Relaxed structures from a DFT study of C on P's site next to C on P's site in InP (F-43m)

They can include metastable forms and reference structures, such as a clean host or a free molecule. Learned potentials proposed many of the starting structures, and made any amorphous part.

A periodic cell (C2In128P126, charge -2), relaxed in r2SCAN:
256
Lattice="-11.8135 11.8135 11.8135 11.8135 -11.8135 11.8135 11.8135 11.8135 -11.8135" pbc="T T T"
In 11.806 8.863 -8.86
P 13.287 7.383 -7.381
P 10.328 10.334 -7.379
In 11.801 5.91 -5.896
In 8.82 8.857 -5.915
In 11.804 11.813 -5.906
In 8.848 14.751 -5.908
P 7.321 4.487 -4.451
P 13.285 4.423 -4.423
P 10.317 7.383 -4.431
P 7.311 10.274 -4.422
P 10.313 13.269 -4.421
P 7.382 16.241 -4.426
In 5.637 8.661 -3.222
In 5.909 2.98 -2.95
In 17.731 2.96 -2.959
In 8.819 5.907 -2.95
In 14.767 5.904 -2.952
In 11.799 8.855 -2.961
In 8.804 11.763 -2.974
In 5.894 14.748 -2.966
In 2.952 17.718 -2.95
In 11.807 2.942 -2.938
P 7.29 7.415 -1.569
P 7.382 1.48 -1.477
P 13.281 1.455 -1.453
P 19.2 1.48 -1.477
P 10.325 4.433 -1.48
P 16.243 4.423 -1.473
P 4.409 4.487 -1.538
P 13.286 7.383 -1.479
P 4.437 10.274 -1.548
P 10.321 10.332 -1.485
P 7.375 13.279 -1.485
P 4.433 16.241 -1.477
P 1.47 19.195 -1.469
In 8.796 8.841 -0.064
In 5.885 11.763 -0.055
In 5.919 -0.002 0.007
In 17.721 0.001 0.005
In 8.866 2.944 0.007
In 14.768 2.938 0.012
In 2.969 2.994 -0.047
In 5.909 5.907 -0.041
In 11.804 5.904 -0.001
In 2.944 8.857 -0.04
In 11.8 11.812 -0.007
In 2.951 14.751 -0.011
In 8.853 14.757 -0.006
In -0.014 17.722 0.014
In 11.834 -0.05 0.056
P 10.306 7.392 1.446
P 1.472 -1.47 1.471
P 7.398 -1.482 1.486
P 13.282 -1.54 1.549
P 19.19 -1.48 1.484
P 4.427 1.493 1.456
P 10.345 1.465 1.485
P 16.236 1.457 1.497
P 1.483 4.436 1.465
P 7.38 4.433 1.466
P 13.286 4.427 1.478
P -1.456 7.378 1.455
P 4.429 7.383 1.457
P 1.48 10.334 1.468
P 7.374 10.332 1.462
P 4.439 13.269 1.454
P 1.476 16.236 1.474
P -1.499 19.191 1.498
In 2.956 0.011 2.941
In 5.921 2.942 2.947
In 0.005 2.96 2.943
In -2.94 5.908 2.94
In 2.963 5.91 2.941
In 8.858 5.904 2.944
In 0 8.863 2.946
In 5.898 8.855 2.94
In 11.794 8.858 2.935
In 2.953 11.813 2.945
In 8.853 11.812 2.94
In 5.912 14.755 2.939
In 5.92 -2.959 2.962
In 17.697 -2.946 2.976
In 8.915 -0.05 2.975
In 14.786 -0.063 2.99
In 20.668 0.001 2.953
In 11.826 2.935 2.966
In 17.721 2.945 2.953
In 14.768 5.905 2.951
In -0.012 14.774 2.96
In 2.952 17.717 2.953
In 12.082 -3.152 3.223
P 7.403 -4.43 4.431
P 4.43 -1.471 4.424
P 10.408 -1.54 4.423
P 1.474 1.478 4.429
P 7.406 1.455 4.421
P 13.296 1.454 4.437
P 19.177 1.457 4.437
P -1.48 4.423 4.43
P 4.436 4.423 4.425
P 10.337 4.427 4.427
P 16.242 4.428 4.431
P -4.423 7.381 4.424
P 1.478 7.383 4.428
P 7.381 7.383 4.427
P 13.282 7.386 4.423
P -1.483 10.343 4.426
P 4.436 10.342 4.43
P 10.333 10.339 4.427
P 1.475 13.291 4.428
P 7.404 13.307 4.433
P -1.489 16.249 4.437
P 4.435 16.237 4.424
C 13.361 -4.438 4.502
P 19.126 -4.446 4.483
P 16.179 -1.578 4.495
In 12.034 -5.729 5.728
In 14.766 -3.345 5.907
In 8.9 -2.957 5.916
In 2.953 -2.948 5.907
In 11.849 -0.063 5.926
In 17.684 -0.063 5.888
In 5.915 -0.001 5.907
In 8.871 2.938 5.909
In 14.766 2.936 5.907
In 2.953 2.955 5.907
In -5.904 5.905 5.906
In -0.001 5.904 5.907
In 5.907 5.904 5.907
In 11.81 5.905 5.908
In -2.952 8.862 5.909
In 2.953 8.866 5.907
In 8.858 8.862 5.905
In -5.912 11.826 5.915
In -0.013 11.825 5.911
In 5.919 11.825 5.903
In -3.001 14.807 5.923
In 2.953 14.768 5.907
In 17.499 -5.729 6.086
P 13.326 -7.292 7.348
P 10.406 -4.446 7.331
C 16.171 -4.438 7.312
P 13.354 -1.578 7.319
P 7.395 -7.378 7.377
P 4.432 -4.431 7.382
P 1.476 -1.471 7.39
P 7.392 -1.48 7.38
P 4.432 1.478 7.385
P 10.356 1.457 7.377
P 16.237 1.454 7.377
P 1.47 4.423 7.389
P 7.386 4.423 7.384
P 13.291 4.428 7.383
P -7.376 7.386 7.391
P -1.475 7.383 7.387
P 4.428 7.383 7.386
P 10.329 7.382 7.39
P -4.428 10.339 7.387
P 1.47 10.342 7.384
P 7.389 10.343 7.388
P -7.385 13.305 7.383
P -1.498 13.307 7.381
P 4.431 13.291 7.386
In 14.946 -5.73 8.639
In 11.862 -8.787 8.811
In 8.911 -5.889 8.813
In 11.835 -2.946 8.838
In 14.747 -0.063 8.825
In 5.914 -2.95 8.86
In 2.949 0.011 8.873
In 8.865 0.001 8.861
In -0.016 2.942 8.867
In 11.812 2.946 8.861
In 5.9 2.96 8.871
In -2.952 5.904 8.87
In 2.943 5.91 8.873
In 8.846 5.908 8.874
In -5.889 8.858 8.879
In 0.008 8.855 8.874
In 5.906 8.864 8.868
In 11.813 8.863 8.861
In -8.853 11.826 8.855
In -2.947 11.812 8.874
In 2.953 11.813 8.869
In 8.876 11.833 8.853
P 13.29 -10.312 10.314
P 10.351 -7.373 10.323
P 7.405 -4.436 10.316
P 13.342 -4.446 10.267
P 4.434 -1.47 10.343
P 10.343 -1.48 10.33
P 7.383 1.48 10.341
P 13.297 1.457 10.317
P -1.474 4.433 10.348
P 4.423 4.436 10.349
P 10.332 4.428 10.341
P -7.381 10.339 10.34
P 4.426 10.334 10.346
P 10.335 10.34 10.338
P 1.479 1.493 10.358
P -4.4 7.392 10.368
P 1.477 7.383 10.357
P 7.362 7.378 10.359
P -1.468 10.332 10.352
In 11.82 -11.794 11.797
In 8.874 -8.849 11.799
In 5.92 -5.905 11.8
In 11.86 -5.889 11.763
In 2.951 -2.952 11.812
In 8.866 -2.951 11.807
In 5.899 0.019 11.83
In 11.812 0.001 11.809
In 8.845 2.965 11.828
In -5.898 5.904 11.815
In -8.859 8.862 11.816
In 8.853 8.862 11.82
In 2.937 2.994 11.861
In -0.004 5.907 11.855
In 5.859 5.925 11.865
In -2.89 8.841 11.878
In 2.962 8.857 11.854
P 10.337 -10.334 13.287
P 7.387 -7.386 13.286
P 4.435 -4.432 13.283
P 1.473 -1.474 13.288
P 7.384 -1.473 13.289
P -1.476 1.48 13.291
P 4.429 1.502 13.313
P 10.333 1.48 13.291
P -4.419 4.433 13.294
P 7.369 4.44 13.305
P -7.38 7.383 13.293
P 1.497 4.487 13.352
P -1.384 7.416 13.383
P 4.377 7.367 13.361
In 5.907 -2.951 14.767
In 2.945 0.012 14.772
In 8.843 0.019 14.775
In -0.003 2.98 14.764
In 5.857 3.027 14.816
In -2.913 5.907 14.764
In 8.809 5.925 14.814
In 2.774 6.084 14.988
P 4.429 -1.474 16.244
P 1.477 1.492 16.245
P 7.36 1.502 16.244
P -1.415 4.487 16.265
P 4.394 4.522 16.28
In 2.953 -2.953 17.721
In 0.005 0.012 17.713
In -2.907 2.994 17.705
In 2.953 2.996 17.721
In -5.895 5.91 17.71
P 1.476 -1.474 19.197
P -1.454 1.502 19.197
